Computed values

formula  space group  system  theory  remark  result
Cr-Fe-Al compound CrFe5Al2  I4/mmm  -  r2SCAN  doubtful: it relaxed to a cell whose proportions differ from the given one's by over 8%  D(E) averaged from about 0.2 eV below to about 0.2 eV above E_F 0.556 states/eV per atom; electron spin polarization in an energy window around E_F -0.27 %; G_VRH 64.75 GPa; VRH-averaged elastic modulus E 170.2 GPa; C11 321.4 GPa; C12 34.66 GPa
V2ReS6  Cm  -1.5% uniaxial strain along [010]  r²SCAN+D3(BJ)  -  D(E) averaged from about 0.2 eV below to about 0.2 eV above E_F 0.406 states/eV per atom; E_strained − E_unstrained 2.572 meV per atom; stress along the uniaxial loading direction (positive for tension) -3.235 GPa
W-Co-Ni compound WCoNi6  Fmmm  -  HSE06  -  D(E) averaged from about 0.2 eV below to about 0.2 eV above E_F 0.382 states/eV per atom; electron spin polarization in an energy window around E_F 4.00 %; largest on-site spin moment 2.193 μB
Sc2TiNbGe2 (scandium titanium niobium germanide)  P-4m2  (001) plane strained biaxially by -1.5%  r2SCAN  -  D(E) averaged from about 0.2 eV below to about 0.2 eV above E_F 0.792 states/eV per atom; E_strained − E_unstrained 6.758 meV per atom; mean in-plane normal stress in the tension-positive convention -3.510 GPa
Fe6CSi2  P-62m  without spin polarization  r2SCAN  -  D(E) averaged from about 0.2 eV below to about 0.2 eV above E_F 1.358 states/eV per atom; energy difference E − E(FM start) 565.7 meV per Fe atom
La-Cu-Zn compound La3Cu2Zn4  C2/m  +1.2% shear, axes [100] and [010]  r2SCAN  -  D(E) averaged from about 0.2 eV below to about 0.2 eV above E_F 0.805 states/eV per atom; E_strained − E_unstrained 0.176 meV per atom; σ_shear 0.211 GPa
Ni-Cu compound NiCu6  C2/m  [010] axis strained uniaxially by +0.75%  HSE12  -  D(E) averaged from about 0.2 eV below to about 0.2 eV above E_F 0.240 states/eV per atom; E_strained − E_unstrained 0.130 meV per atom; stress along the uniaxial loading direction (positive for tension) 0.609 GPa
La4SnSe3 (lanthanum tin selenide)  I4/mmm  -  r²SCAN-L  -  D(E) averaged from about 0.2 eV below to about 0.2 eV above E_F 0.460 states/eV per atom
PtZn7Ni  Fmm2  on the lattice of PtZn7Ag  r²SCAN+rVV10  -  D(E) averaged from about 0.2 eV below to about 0.2 eV above E_F 0.315 states/eV per atom
MAX-phase Ti2GaN  -  [1-100] axis strained uniaxially by -0.8%  HISS+SOC  -  D(E) averaged from about 0.2 eV below to about 0.2 eV above E_F 0.307 states/eV per atom
PuIn3  Pm-3m  -  LDA  not the ground state  D(E) averaged from about 0.2 eV below to about 0.2 eV above E_F 2.352 states/eV per atom; average band velocity magnitude at E_F 1.448 10⁵ m/s; electron spin polarization in an energy window around E_F 75.47 %; G_VRH 44.18 GPa; VRH-averaged elastic modulus E 110.5 GPa; C11 119.2 GPa
Ti-Mo compound Ti5Mo4  P-3m1  -  r²SCAN+SOC  -  D(E) averaged from about 0.2 eV below to about 0.2 eV above E_F 1.087 states/eV per atom
Lu-Pt-Ni compound LuPt2Ni  P4/mmm  -  PBEsol  -  D(E) averaged from about 0.2 eV below to about 0.2 eV above E_F 0.768 states/eV per atom; average band velocity magnitude at E_F 3.064 10⁵ m/s; electron spin polarization in an energy window around E_F -34.07 %; largest on-site spin moment 0.341 μB
Cr-Ir-Co-Sn compound CrIrCoSn  F-43m  -  PBEsol  -  D(E) averaged from about 0.2 eV below to about 0.2 eV above E_F 0.717 states/eV per atom; average band velocity magnitude at E_F 1.887 10⁵ m/s; electron spin polarization in an energy window around E_F 95.81 %; largest on-site spin moment 2.568 μB
B2 MgY  -  -  PBEsol  -  D(E) averaged from about 0.2 eV below to about 0.2 eV above E_F 1.252 states/eV per atom; average band velocity magnitude at E_F 2.891 10⁵ m/s
Hf-Ag-Cu-Al compound HfAgCuAl  F-43m  -  LDA  -  D(E) averaged from about 0.2 eV below to about 0.2 eV above E_F 0.316 states/eV per atom; average band velocity magnitude at E_F 7.389 10⁵ m/s
Fe6CoSi (iron cobalt silicide)  P4/mmm  (110) biaxial strain, ε_∥ = +1.5%, ε_⊥ = 0  PBEsol  -  D(E) averaged from about 0.2 eV below to about 0.2 eV above E_F 0.756 states/eV per atom; electron spin polarization in an energy window around E_F -20.00 %; largest on-site spin moment 2.398 μB; mean in-plane normal stress in the tension-positive convention 6.139 GPa
Ta-Rh-Ga-Al compound Ta2Rh2GaAl  P-6m2  -  HSE06  -  D(E) averaged from about 0.2 eV below to about 0.2 eV above E_F 0.337 states/eV per atom
CrNi6Sn  P4/mmm  +2% uniaxial strain along [001], other dimensions held  r2SCAN  -  D(E) averaged from about 0.2 eV below to about 0.2 eV above E_F 1.014 states/eV per atom; electron spin polarization in an energy window around E_F 52.54 %; largest on-site spin moment 2.689 μB; E_strained − E_unstrained 3.237 meV per atom; stress along the uniaxial loading direction (positive for tension) 5.527 GPa
CaCrF6  Fm-3m  -  r²SCAN+SOC  -  D(E) averaged from about 0.2 eV below to about 0.2 eV above E_F 0.924 states/eV per atom; largest on-site spin moment 2.006 μB; largest orbital moment magnitude on any atom 0.123 μB
Pt-Fe-Co compound Pt2FeCo  Imm2  -  r2SCAN  -  D(E) averaged from about 0.2 eV below to about 0.2 eV above E_F 0.704 states/eV per atom; average band velocity magnitude at E_F 3.696 10⁵ m/s; electron spin polarization in an energy window around E_F -59.00 %; largest on-site spin moment 3.291 μB; orbital magnetic moment of the most magnetic element 0.048 μB
CrRu5Si4 (chromium ruthenium silicide)  P4/mmm  -  PBEsol  not the ground state  D(E) averaged from about 0.2 eV below to about 0.2 eV above E_F 0.414 states/eV per atom; G_VRH 124.7 GPa; VRH-averaged elastic modulus E 319.5 GPa; C11 445.5 GPa; C12 80.96 GPa; C13 177.6 GPa
Ni-Au-In compound Ni4AuIn  C2/m  -  PBEsol  -  D(E) averaged from about 0.2 eV below to about 0.2 eV above E_F 1.237 states/eV per atom
CuZrP2 (copper zirconium phosphide)  P4/nmm  -  HSE06  -  D(E) averaged from about 0.2 eV below to about 0.2 eV above E_F 0.260 states/eV per atom
BaSrNb2O6 (barium strontium niobium oxide)  Fm-3m  -  r2SCAN  -  D(E) averaged from about 0.2 eV below to about 0.2 eV above E_F 0.245 states/eV per atom
Ca-Ga compound CaGa2  P6/mmm  -  LDA  -  D(E) averaged from about 0.2 eV below to about 0.2 eV above E_F 0.424 states/eV per atom; average band velocity magnitude at E_F 7.181 10⁵ m/s
LiIn2F6 (lithium indium fluoride)  P321  -  PBEsol  -  D(E) averaged from about 0.2 eV below to about 0.2 eV above E_F 0.146 states/eV per atom
CeAu6Si2 (cerium gold silicide)  P4/mmm  -  PBEsol  doubtful  D(E) averaged from about 0.2 eV below to about 0.2 eV above E_F 1.105 states/eV per atom
Cu-In compound Cu7In  Fm-3m  -  HSE06  -  D(E) averaged from about 0.2 eV below to about 0.2 eV above E_F 0.172 states/eV per atom
Ta-Co compound Ta3Co  Cmmm  pressure: 8 GPa  PBEsol+SOC  -  D(E) averaged from about 0.2 eV below to about 0.2 eV above E_F 1.094 states/eV per atom; average band velocity magnitude at E_F 2.952 10⁵ m/s
Al-W-Ni compound Al2W3Ni  C2  pressure: 8 GPa  r2SCAN  -  D(E) averaged from about 0.2 eV below to about 0.2 eV above E_F 0.695 states/eV per atom
VTe2 (vanadium telluride)  P-6m2  -  rev-vdW-DF2  -  D(E) averaged from about 0.2 eV below to about 0.2 eV above E_F 0.398 states/eV per atom; electron spin polarization in an energy window around E_F -28.47 %; largest on-site spin moment 0.912 μB